Computed values

InNiCl$_3$ (space group I4/mcm, no. 140) was studied in r²SCAN+U+rVV10, where its largest atomic moment equals 1.63 μB, its magnetisation equals 0.00 T and its lead of parallel spins over the best other order equals -134 meV per magnetic atom.
TiTaCo2 (space group Fm-3m) was studied in PBE, where its largest atomic moment equals 1.05 μB, its magnetisation equals 0.00 T, its size of the spin polarisation at Fermi level equals 0.0 % and its lead of parallel spins over the best other order equals -11 meV per magnetic atom.
Within r2SCAN, W3MnB4 (space group Amm2) (remark: the magnetic order is undecided) is found to have a largest atomic moment of 2.57 μB, a magnetisation of 0.35 T, a size of the spin polarisation at Fermi level of 5 % and a lead of parallel spins over the best other order of -2 meV per magnetic atom.
TiCsF$_4$ (space group Pmma, no. 51) was studied in r²SCAN+rVV10, where its largest atomic moment equals 0.68 μB, its magnetisation equals 0.00 T and its lead of parallel spins over the best other order equals -30 meV per magnetic atom.
Within PBE, NpPdSn (space group P-62m) is found to have a largest atomic moment of 3.70 μB, a magnetisation of 0.70 T, a size of the spin polarisation at Fermi level of 78 % and a lead of parallel spins over the best other order of 1 meV per magnetic atom.
Within r²SCAN+rVV10, NaZr2VSe4 (space group R-3m) is found to have a largest atomic moment of 2.28 μB, a magnetisation of 0.00 T, a size of the spin polarisation at Fermi level of 0.0 % and a lead of parallel spins over the best other order of -25 meV per magnetic atom.
Within r²SCAN+U, V$_2$NbFeO$_8$ (space group Imm2, no. 44) (remark: the magnetic order is undecided) is found to have a largest atomic moment of 3.97 μB, a magnetisation of 0.00 T and a lead of parallel spins over the best other order of -19 meV per magnetic atom.
Within r2SCAN, MnLi$_2$F$_5$ (space group C2/c, no. 15) is found to have a largest atomic moment of 3.24 μB, a magnetisation of 0.00 T and a lead of parallel spins over the best other order of -12 meV per magnetic atom.
CoWB$_2$ (space group Pnma, no. 62) was studied in r2SCAN, where its largest atomic moment equals 0.16 μB, its magnetisation equals 0.06 T, its size of the spin polarisation at Fermi level equals 12 % and its lead of parallel spins over the best other order equals 0.0 meV per magnetic atom.
Within r2SCAN, antiperovskite InCe$_3$N (remark: the magnetic order is undecided) is found to have a largest atomic moment of 0.83 μB, a magnetisation of 0.00 T, a size of the spin polarisation at Fermi level of 0.0 % and a lead of parallel spins over the best other order of 0.0 meV per magnetic atom.
Within PBE, MnGe$_2$ (space group I4/mcm, no. 140) is found to have a largest atomic moment of 1.75 μB, a magnetisation of 0.42 T, a size of the spin polarisation at Fermi level of 14 % and a lead of parallel spins over the best other order of 25 meV per magnetic atom.
Within r²SCAN+U, MnLiP$_2$O$_7$ (space group P2$_1$, no. 4) is found to have a largest atomic moment of 3.36 μB, a magnetisation of 0.36 T and a lead of parallel spins over the best other order of 2 meV per magnetic atom.
Within r2SCAN, Co$_2$FeMn$_4$ (space group P4/nmm, no. 129) is found to have a largest atomic moment of 3.46 μB, a magnetisation of 0.00 T and a size of the spin polarisation at Fermi level of 0.0 %.
Within r²SCAN+U, SrMnAs$_2$O$_8$ (space group P$\bar{3}$, no. 147) is found to have a largest atomic moment of 2.60 μB, a magnetisation of 0.00 T and a lead of parallel spins over the best other order of -1 meV per magnetic atom.
SnMnF$_6$ (space group R$\bar{3}$, no. 148) was studied in PBE, where its largest atomic moment equals 4.15 μB, its magnetisation equals 0.00 T and its lead of parallel spins over the best other order equals -19 meV per magnetic atom.
Within r²SCAN+U+rVV10, Fe$_2$K$_3$Cl$_9$ (space group C2, no. 5) is found to have a largest atomic moment of 3.97 μB, a magnetisation of 0.00 T and a lead of parallel spins over the best other order of -60 meV per magnetic atom.